First-principles data

The (100) surface of TiVN in P21/c (10.0 Å film) was studied in GGA-PBEsol, where its calculated Eg equals 0.00 eV.
Within r²SCAN+D3(BJ), a Pb_Ca^{0} center in Ca2PbI6 in P-31m (27-atom supercell, elemental reference states) is found to have a defect formation enthalpy ΔHf of 3.36 eV.